Simulation summary

[r²SCAN] CaMgCr4O8 in F-43m, cubic (remark: not the ground state): hole effective mass (harmonic mean over directions) = 3.907 m_e, highest spin magnetic moment among all atomic sites = 2.901 μB
[r2SCAN+D3(BJ)] HfZrCl8 in P2, monoclinic (remark: doubtful): hole effective mass (harmonic mean over directions) = 1.947 m_e
[GGA-PBE] La4Hf3ZrO14 in R-3m, rhombohedral: hole effective mass (harmonic mean over directions) = 0.765 m_e, G_VRH = 86.37 GPa, modulus of elasticity (Hill average) = 219.6 GPa, max. Γ phonon freq. (computed cell) = 726.8 1/cm, mixing enthalpy with respect to Fd-3m La2Zr2O7 and Fd-3m La2Hf2O7 = 0.114 meV atom⁻¹, isotropic Poisson ratio (VRH) = 0.271
[PBE+D3] In4Ga2Se3S3 in Cm, monoclinic: hole effective mass (harmonic mean over directions) = 0.367 m_e
[WC] HfGeSi2O8 in I-4m2, tetragonal: hole effective mass (harmonic mean over directions) = 1.990 m_e
[GGA-PBEsol] Sc2AlB5N8 in Cm, monoclinic: hole effective mass (harmonic mean over directions) = 1.393 m_e
[PBE+D3(BJ)] Mg2Zn2Br3Cl5 in P1, triclinic (remark: doubtful): hole effective mass (harmonic mean over directions) = 1.287 m_e
[GGA-PBEsol] Sr4SeS3 in Pm-3m, cubic: hole effective mass (harmonic mean over directions) = 0.462 m_e, G_VRH = 33.08 GPa, modulus of elasticity (Hill average) = 81.60 GPa, max. Γ phonon freq. (computed cell) = 200.1 1/cm, mixing enthalpy with respect to Fm-3m SrSe and Fm-3m SrS = 11.06 meV atom⁻¹, isotropic Poisson ratio (VRH) = 0.233
[r²SCAN] Li6VBr7Cl in I4mm (remark: doubtful): hole effective mass (harmonic mean over directions) = 6.292 m_e
[GGA-PBE] CuGaPCl in R3m, rhombohedral: hole effective mass (harmonic mean over directions) = 0.356 m_e, G_VRH = 28.25 GPa, modulus of elasticity (Hill average) = 72.23 GPa, stiffness matrix element C11 = 110.0 GPa, stiffness matrix element C12 = 36.33 GPa
[rev-vdW-DF2] WMoS2Te2 in Cm, monoclinic, two-dimensional structure, N = 2 layers: hole effective mass (harmonic mean over directions) = 1.816 m_e
[GGA-PBE] Li3AgCl3Br in I4mm: hole effective mass (harmonic mean over directions) = 1.375 m_e, G_VRH = 10.06 GPa, modulus of elasticity (Hill average) = 26.77 GPa, stiffness matrix element C11 = 42.94 GPa, stiffness matrix element C12 = 27.85 GPa
[PBE+D3] Al3PAs2 in I-4m2: hole effective mass (harmonic mean over directions) = 0.275 m_e
[DFT-LDA] TiBr3Cl in C2, monoclinic: hole effective mass (harmonic mean over directions) = 0.847 m_e
[r²SCAN] TiSnSi2O8 in P3m1, trigonal: hole effective mass (harmonic mean over directions) = 1.723 m_e
[PBE+D3(BJ)] HfSn4S10 in C2/m, sheet, 1 layer (remark: doubtful: the k-mesh, or the interpolation on it, may be too coarse): hole effective mass (harmonic mean over directions) = 0.370 m_e
[DFT-LDA] In2TeSe in Cm, monoclinic, two-dimensional structure, N = 2 layers: hole effective mass (harmonic mean over directions) = 1.878 m_e
[PBE+D3(BJ)] antimony triselenide (Sb2Se3) in Pnma, orthorhombic, two-dimensional structure, 1L (remark: doubtful): hole effective mass (harmonic mean over directions) = 0.567 m_e
[GGA-PBEsol] SrPbBa2Ti4O12 in I4/mmm, tetragonal (remark: doubtful): hole effective mass (harmonic mean over directions) = 1.284 m_e
[GGA-PBEsol] In2GaAlS6 in R3: hole effective mass (harmonic mean over directions) = 0.632 m_e, mixing enthalpy with respect to R3 Ga3AlS6 and R3 In3AlS6 = 13.15 meV atom⁻¹
[PW91] GaBAl2N4 in Pm: hole effective mass (harmonic mean over directions) = 0.691 m_e
[GGA-PBEsol] BaSeS in Cc (remark: doubtful): hole effective mass (harmonic mean over directions) = 1.378 m_e
[r2SCAN+rVV10] InGaSeTe in R3m, rhombohedral, two-dimensional structure, 1L: hole effective mass (harmonic mean over directions) = 0.215 m_e
[optB88-vdW] Mo3SSe5 in Cm: hole effective mass (harmonic mean over directions) = 0.864 m_e